First-principles data

r²SCAN gives Hf<sub>6</sub>NiGe<sub>2</sub> (No. 189) a density ρ of 12.42 g/cm³, an atomisation energy per atom of 6.18 eV per atom and a density of states at the Fermi energy of 0.743 per eV per atom.

r²SCAN predicts that chalcopyrite CaGeN<sub>2</sub> has a density ρ of 4.43 g/cm³, a decomposition energy (negative if stable) of 6 meV per atom and an atomisation energy per atom of 4.67 eV per atom.

r²SCAN predicts that Sc<sub>4</sub>CN<sub>3</sub> (No. 123) has a density ρ of 4.14 g/cm³, a decomposition energy (negative if stable) of 116 meV per atom, an atomisation energy per atom of 6.43 eV per atom and a density of states at the Fermi energy of 0.30 per eV per atom.

r²SCAN predicts that Ti2ReN (R-3m) has a density ρ of 9.82 g/cm³, a decomposition energy (negative if stable) of 139 meV per atom, an atomisation energy per atom of 6.51 eV per atom and a density of states at the Fermi energy of 0.35 per eV per atom.

r²SCAN predicts that Heusler Ni<sub>2</sub>TaAl has a density ρ of 10.34 g/cm³, a decomposition energy (negative if stable) of 13 meV per atom, an atomisation energy per atom of 5.69 eV per atom and a density of states at the Fermi energy of 0.51 per eV per atom.

r2SCAN+rVV10 predicts that Ba<sub>3</sub>ReN<sub>4</sub>Br (No. 62) has a density ρ of 6.19 g/cm³, a decomposition energy (negative if stable) of -93 meV per atom and an atomisation energy per atom of 5.23 eV per atom.

r²SCAN gives LiHf<sub>3</sub>Re<sub>2</sub> (No. 129) a density ρ of 14.49 g/cm³, a decomposition energy (negative if stable) of 15 meV per atom, an atomisation energy per atom of 6.19 eV per atom and a density of states at the Fermi energy of 0.66 per eV per atom.

r²SCAN predicts that Cd<sub>2</sub>SnGeN<sub>4</sub> (No. 82) has a density ρ of 6.86 g/cm³, a decomposition energy (negative if stable) of 75 meV per atom and an atomisation energy per atom of 3.54 eV per atom.

r²SCAN gives Hf3Ti3Ge2B (P-62m) a density ρ of 9.33 g/cm³, a decomposition energy (negative if stable) of -4 meV per atom, an atomisation energy per atom of 5.93 eV per atom and a density of states at the Fermi energy of 0.47 per eV per atom.

r²SCAN predicts that V<sub>2</sub>NiBe<sub>2</sub>Si (No. 63) has a density ρ of 5.36 g/cm³, a decomposition energy (negative if stable) of 20 meV per atom, an atomisation energy per atom of 4.86 eV per atom and a density of states at the Fermi energy of 0.46 per eV per atom.

GGA-PBEsol gives Sc<sub>6</sub>Mg<sub>2</sub>O (No. 225) a density ρ of 3.04 g/cm³, a decomposition energy (negative if stable) of 45 meV per atom and a density of states at the Fermi energy of 1.07 per eV per atom.

r²SCAN gives Y2O2(O2) (P21/c) a density ρ of 4.63 g/cm³, a decomposition energy (negative if stable) of 170 meV per atom and an atomisation energy per atom of 6.33 eV per atom.

r²SCAN predicts that Be2HfF8 (P-4n2) has a density ρ of 4.32 g/cm³, a decomposition energy (negative if stable) of 55 meV per atom and an atomisation energy per atom of 5.62 eV per atom.

r²SCAN gives V<sub>3</sub>Re<sub>4</sub>Co (No. 229) a density ρ of 14.64 g/cm³, a decomposition energy (negative if stable) of 96 meV per atom, an atomisation energy per atom of 6.35 eV per atom and a density of states at the Fermi energy of 0.75 per eV per atom.

r²SCAN gives W<sub>3</sub>RuB<sub>2</sub> (No. 42) a density ρ of 15.66 g/cm³, an atomisation energy per atom of 7.34 eV per atom and a density of states at the Fermi energy of 0.685 per eV per atom.

r²SCAN gives KY<sub>3</sub>ThCoNi<sub>2</sub>C<sub>9</sub> (No. 7) a density ρ of 5.62 g/cm³, a decomposition energy (negative if stable) of 125 meV per atom, an atomisation energy per atom of 6.23 eV per atom and a density of states at the Fermi energy of 0.24 per eV per atom.

r²SCAN predicts that Lu<sub>2</sub>HfTi<sub>3</sub>Ga<sub>3</sub>N<sub>3</sub> (No. 8) has a density ρ of 8.75 g/cm³, a decomposition energy (negative if stable) of 37 meV per atom, an atomisation energy per atom of 5.64 eV per atom and a density of states at the Fermi energy of 0.41 per eV per atom.

r²SCAN gives Ta<sub>3</sub>MoNi<sub>2</sub>B<sub>4</sub> (No. 38) a density ρ of 12.18 g/cm³, a decomposition energy (negative if stable) of 82 meV per atom, an atomisation energy per atom of 6.98 eV per atom and a density of states at the Fermi energy of 0.42 per eV per atom.

r²SCAN gives Al<sub>5</sub>TiO<sub>9</sub> (No. 2) (no spin) a density ρ of 4.09 g/cm³ and an atomisation energy per atom of 6.47 eV per atom.

r²SCAN predicts that Ti4GeC5 (P3m1) has a density ρ of 5.08 g/cm³, an atomisation energy per atom of 6.55 eV per atom and a density of states at the Fermi energy of 0.307 per eV per atom.

r²SCAN gives Zr<sub>2</sub>W<sub>3</sub>Si (No. 212) a density ρ of 11.90 g/cm³, a decomposition energy (negative if stable) of 162 meV per atom, an atomisation energy per atom of 6.92 eV per atom and a density of states at the Fermi energy of 0.81 per eV per atom.

r²SCAN gives Ta<sub>4</sub>CN (No. 164) a density ρ of 15.28 g/cm³, a decomposition energy (negative if stable) of 58 meV per atom, an atomisation energy per atom of 8.19 eV per atom and a density of states at the Fermi energy of 0.38 per eV per atom.

r²SCAN predicts that Hf<sub>6</sub>AgAu (No. 123) has a density ρ of 13.75 g/cm³, a decomposition energy (negative if stable) of 45 meV per atom, an atomisation energy per atom of 5.73 eV per atom and a density of states at the Fermi energy of 0.73 per eV per atom.

r²SCAN gives DyAl<sub>3</sub> (No. 194) a density ρ of 5.30 g/cm³, a decomposition energy (negative if stable) of 6 meV per atom and a density of states at the Fermi energy of 0.23 per eV per atom. When DyAl3 (phase not stated) is measured, the density is 5.267 g/cm³ (X-ray density).